At the r²SCAN+rVV10 level, 4H-SiC(0001), with one H on each top Si atom, after adsorbing 6.1 H per nm² (cell area 0.98 nm²) (remark: a rebuilt layer, which a real surface needn't reach; on the hexagonally stacked one of this polytype's two terraces) shows a mean Bader charge of added H bonded to 1 C of 0.02 e and a mean bonded H-C interatomic distance, added H attached to 1 C of 1.089 Å.
According to r²SCAN+rVV10, S-adsorbed Ir(111) (θ = 5.2 S/nm², initially adsorbate-free surface) (cell area 0.76 nm²) has a mean QTAIM charge of added sulfur bonded to 3 neighbouring Ir in an fcc hollow of -0.26 e and a mean sulfur–iridium bond length for added sulfur bound to 3 iridium atoms in a face-centered cubic hollow site of 2.303 Å.
At the r²SCAN+rVV10 level, AlN(10-10), with one OH on each top Al and one H on each top N, after adsorbing 1.1 HCl per nm² (cell area 0.93 nm²) (remark: the starting surface has a lower form) shows a mean Bader charge of added Cl bonded to 1 Al of -0.83 e and a mean bonded Cl-Al interatomic distance, added Cl attached to 1 Al of 2.171 Å.
At the r²SCAN+rVV10 level, F-adsorbed Ru(0001) (θ = 5.3 F/nm², initially adsorbate-free surface) (cell area 0.76 nm²) shows a mean QTAIM charge of added fluorine bonded to 3 neighbouring Ru in an fcc hollow of -0.66 e and a mean fluorine–ruthenium bond length for added fluorine bound to 3 ruthenium atoms in a face-centered cubic hollow site of 2.242 Å.
At the r²SCAN+rVV10 level, initially bare Si0.5Ge0.5(100), with buckled dimers (p(2×2)), after adsorbing 1.6 HCl per nm² (cell area 1.23 nm²) (remark: one random arrangement of the alloy) shows a mean Bader charge of added H bonded to 1 Ge of -0.28 e and a mean bonded H-Ge interatomic distance, added H attached to 1 Ge of 1.532 Å.
According to r²SCAN+rVV10, hydroxylated β-Ga₂O₃(010) (starting terminal/bridging OH = 5.8/5.8 nm⁻²) with Cl substituting for OH at a coverage of 5.8 Cl nm⁻² (cell area 1.37 nm²) has a mean Bader charge of added Cl bonded to 1 Ga of -0.62 e and a mean bonded Cl-Ga interatomic distance, added Cl attached to 1 Ga of 2.232 Å.
According to r²SCAN+rVV10, (111)-oriented bixbyite Y₂O₃ with 1.5 oxygen atoms per nm² of its clean surface exchanged for chlorine at 2 Cl per O (cell area 1.94 nm²) has a mean Bader charge of added Cl bonded to 3 Y of -0.79 e and a mean bonded Cl-Y interatomic distance, added Cl attached to 3 Y of 2.842 Å.
At the r²SCAN+rVV10 level, initially bare cubic TaN(100), after replacing 7.8 N per nm² by O (0.77 nm² cell) (remark: a rebuilt layer, which a real surface needn't reach; the starting surface has a lower form) shows a mean Bader charge of added O bonded to 2 Ta of -1.16 e and a mean bonded O-Ta interatomic distance, added O attached to 2 Ta of 1.928 Å.
According to r²SCAN+rVV10, initially bare Al(110), after adsorbing 4.4 F per nm² (0.90 nm² cell) (remark: a rebuilt layer, which a real surface needn't reach) has a Bader charge averaged over added fluorine atoms that each bind 2 Al and sit over 0.6 Å below one or more of those of -0.96 e and a mean length of the bonds from added F to its Al neighbours (2 bonded, one or more over 0.6 Å higher than the F) of 1.806 Å.
According to r²SCAN+rVV10, O adsorbed on clean TiN(100), coverage 11.2 nm⁻² (cell area 0.71 nm²) (remark: a rebuilt layer, which a real surface needn't reach; the slab may be too thin) has a mean Bader charge of added O bonded to 2 Ti of -1.10 e and a mean bonded O-Ti interatomic distance, added O attached to 2 Ti of 1.822 Å.
According to r²SCAN+rVV10, pristine InP(110) after adsorption of 4.1 HF/nm² (cell area 1.47 nm²) (remark: a rebuilt layer, which a real surface needn't reach) has a mean Bader charge of added F bonded to 1 In of -0.76 e and a mean bonded F-In interatomic distance, added F attached to 1 In of 1.992 Å.
According to r²SCAN+rVV10, initially bare Pt(111), after adsorbing 11.2 H per nm² (0.80 nm² cell) (remark: r2SCAN+rVV10's magnetism here may be an artefact) has a mean QTAIM charge of added hydrogen bonded to 3 neighbouring Pt in an fcc hollow of -0.04 e and a mean hydrogen–platinum bond length for added hydrogen bound to 3 platinum atoms in a face-centered cubic hollow site of 1.845 Å.
At the r²SCAN+rVV10 level, a reorganized amorphous Si₃N₄ surface with NH₂ and NH terminations after HCl adsorption to a coverage of 1.7 nm⁻² (cell area 1.16 nm²) (remark: a rebuilt layer, which a real surface needn't reach; one patch of a glass that a learned potential made) shows a mean Bader charge of added H bonded to 1 N of 0.43 e and a mean bonded H-N interatomic distance, added H attached to 1 N of 1.012 Å.
At the r²SCAN+rVV10 level, F-substituted anatase TiO₂(101), with 7.8 O/nm² of the initially bare surface replaced by 2 F per O (cell area 1.16 nm²) (remark: a rebuilt layer, which a real surface needn't reach) shows a mean Bader charge of added F bonded to 1 Ti of -0.57 e and a mean bonded F-Ti interatomic distance, added F attached to 1 Ti of 1.744 Å.
According to r²SCAN+rVV10, hydroxylated monoclinic ZrO2(-111), with 4.5 bridging OH per nm², after adsorbing 0.8 HF per nm² (1.33 nm² cell) (remark: a rebuilt layer, which a real surface needn't reach) has a mean Bader charge of added F bonded to 1 Zr of -0.78 e and a mean bonded F-Zr interatomic distance, added F attached to 1 Zr of 2.034 Å.
At the r²SCAN+rVV10 level, I adsorbed on clean RuAl(110), coverage 8.0 nm⁻² (cell area 1.00 nm²) (remark: r2SCAN+rVV10's magnetism here may be an artefact) shows a mean Bader charge (added I bonded to 1 Al and 2 Ru) of -0.38 e, a mean I-Ru bond length (added I bonded to 1 Al and 2 Ru) of 2.736 Å and a mean I-Al bond length (added I bonded to 1 Al and 2 Ru) of 2.696 Å.